We ran DD-r²SCANH on Na4(CO3)F2 in C2 and found that its bandgap difference (lowest direct − fundamental, DD-r2SCANH) is 0.09 eV.

We ran DD-r²SCANH with spin-orbit coupling on tetragonal Ba1 H2 in #136 and found that its bandgap difference (lowest direct − fundamental, DD-r2SCANH) is 0.00 eV.

We ran DD-r²SCANH with spin-orbit coupling on trigonal Ca1 Cu4 S4 Sr1 in #164 and found that its bandgap difference (lowest direct − fundamental, DD-r2SCANH) is 0.00 eV.

When monoclinic Bi1 Cs1 O2 in #15 is calculated with DD-r²SCANH with spin-orbit coupling, the bandgap difference (lowest direct − fundamental, DD-r2SCANH) is 0.01 eV.

When NH4I7 in R3m is calculated with DD-r²SCANH with spin-orbit coupling, the bandgap difference (lowest direct − fundamental, DD-r2SCANH) is 0.00 eV.

We ran DD-r²SCANH with spin-orbit coupling on cubic F6 Na1 Rb1 Si1 in #216 and found that its bandgap difference (lowest direct − fundamental, DD-r2SCANH) is 0.00 eV.

We ran DD-r²SCANH with spin-orbit coupling on Na2GeOS2 in Cmc21 and found that its bandgap difference (lowest direct − fundamental, DD-r2SCANH) is 0.43 eV.

When rhombohedral F6 I1 Tl1 in #166 is calculated with DD-r²SCANH with spin-orbit coupling, the bandgap difference (lowest direct − fundamental, DD-r2SCANH) is 0.26 eV.

When tetragonal In1 K1 Te2 in #140 is calculated with DD-r²SCANH with spin-orbit coupling, the bandgap difference (lowest direct − fundamental, DD-r2SCANH) is 0.38 eV.

We ran DD-r²SCANH with spin-orbit coupling on monoclinic Nb1 O4 Y1 in #13 and found that its bandgap difference (lowest direct − fundamental, DD-r2SCANH) is 0.35 eV.

When Li4ScSbO6 in C2 is calculated with DD-r²SCANH with spin-orbit coupling, the bandgap difference (lowest direct − fundamental, DD-r2SCANH) is 0.16 eV.

When orthorhombic Ba1 H6 Pt1 Sr1 in #54 is calculated with DD-r²SCANH with spin-orbit coupling, the bandgap difference (lowest direct − fundamental, DD-r2SCANH) is 0.00 eV.

When rhombohedral F6 Mg1 Sn2 in #146 is calculated with DD-r²SCANH with spin-orbit coupling, the bandgap difference (lowest direct − fundamental, DD-r2SCANH) is 0.00 eV.

When hexagonal Be1 F4 Li1 Na1 in #173 is calculated with DD-r²SCANH, the bandgap difference (lowest direct − fundamental, DD-r2SCANH) is 0.13 eV.

We ran DD-r²SCANH with spin-orbit coupling on rhombohedral Al2 Ca1 Se4 in #166 and found that its bandgap difference (lowest direct − fundamental, DD-r2SCANH) is 0.00 eV.

We ran DD-r²SCANH with spin-orbit coupling on triclinic Hg1 O5 Te1 Tl3 in #2 and found that its bandgap difference (lowest direct − fundamental, DD-r2SCANH) is 0.20 eV.

We ran DD-r²SCANH on hexagonal B1 K1 O4 Si1 in #173 and found that its bandgap difference (lowest direct − fundamental, DD-r2SCANH) is 0.09 eV.

We ran DD-r²SCANH with spin-orbit coupling on rhombohedral Rb1 S5 Sc1 Zn3 in #160 and found that its bandgap difference (lowest direct − fundamental, DD-r2SCANH) is 0.73 eV.

When trigonal Ge1 Mo2 N8 Si3 in #156 is calculated with DD-r²SCANH with spin-orbit coupling, the bandgap difference (lowest direct − fundamental, DD-r2SCANH) is 0.32 eV.

When orthorhombic Br1 Ga1 Se1 in #58 is calculated with DD-r²SCANH with spin-orbit coupling, the bandgap difference (lowest direct − fundamental, DD-r2SCANH) is 0.00 eV.

We ran DD-r²SCANH on NaH2SO4(HSO4) in P1 and found that its bandgap difference (lowest direct − fundamental, DD-r2SCANH) is 0.04 eV.

When orthorhombic Li2 Mg1 Se4 Si1 in #31 is calculated with DD-r²SCANH with spin-orbit coupling, the bandgap difference (lowest direct − fundamental, DD-r2SCANH) is 0.00 eV.

We ran DD-r²SCANH with spin-orbit coupling on wolframite-type InNbO4 and found that its bandgap difference (lowest direct − fundamental, DD-r2SCANH) is 0.13 eV.

When NaSbSe2 in P-1 is calculated with DD-r²SCANH with spin-orbit coupling, the bandgap difference (lowest direct − fundamental, DD-r2SCANH) is 0.16 eV.